First-principles data

When wurtzite-derived beryllium silicon nitride (-0.8% uniaxial strain along [010]) is calculated with PET-OMAD-S (machine-learned potential), the energy relative to the unstrained cell is 0.679 meV/atom and the uniaxial stress, positive in tension is -3.334 GPa.